Computed values

InAs3O6 in P21 | HSE06 hybrid DFT | volume: 18.9 Å³/atom
Li7TlAg32F40 in P1 | r2SCAN meta-GGA | formation energy: -1.51 eV/atom